First-principles data

Calculations on a (10-10) slab of Cu2GaAlO4 (P-3m1) (10.1 Å film) with PBEsol yield a CBM depth below vacuum of 4.1 eV.
With HSE06@PBE, we obtain for a (10-10) slab of ordered Cs0.5Rb0.5Cl (P-3m1) (8.0 Å film) an ionisation energy of 7.3 eV.
With r2SCAN, we obtain for a neutral vacant cadmium site (site 6 of 6) in Cd3SeTe2 (Pm) (24-atom cell) a calculated maximum bandgap in the neighbourhood of the Fermi energy of 1.284 eV and a calculated highest occupied to lowest unoccupied eigenvalue gap of 0.000 eV.
Calculations on a gallium-on-zinc substitution in ordered Mg0.5Zn0.5Te (P-4m2) (1 in 8) with PBEsol (remark: doubtful: the moment doesn't fit the electron count, so bands are partly filled on this k-mesh) yield a total spin magnetic moment of the cell of 0.726 μB and a maximum spin magnetic moment on a single atom of 0.156 μB.
With PBE, we obtain for ZrVTe8 (P422) a total magnetic moment per atom of 0.1 μB per atom.
With r2SCAN, we obtain for HfZrTi2N4 (C2/m) a lattice parameter a of 10.27 Å, a unit-cell parameter b of 3.126 Å and a c-axis lattice parameter of 5.416 Å.
With PBEsol, we obtain for a (11-20) slab of CrFeSeTe (P3m1) (5.8 Å film) an average nearest-neighbor distance of 2.387 Å, a slab thickness d between the centres of the outermost atoms of 5.052 Å and a shortest interatomic distance of 2.145 Å.
With PBEsol, we obtain for the (11-20) surface of Zn2SeTe (P3m1) (4.1 Å film) a CBM depth below vacuum of 3.1 eV.
With r2SCAN, we obtain for a (001) slab of B1 rubidium chloride (13.4 Å film) an ionisation energy of 6.3 eV.
With PBE, we obtain for Ge3C5 (P-43m) an electron effective mass m* of 0.34 m0.
Calculations on a neutral vacant cobalt site in CoNiCu (P3m1) (27-atom cell) with PBE yield an average outward relaxation of the first-neighbor shell around the defect of -0.022 Å and a largest displacement of a host atom of 0.054 Å.
With PBE, we obtain for a (010) slab of NbMo (Cmmm) (13.8 Å film) a density of electronic states g(E) within roughly 0.2 eV on either side of the Fermi level of 0.806 states/eV per atom.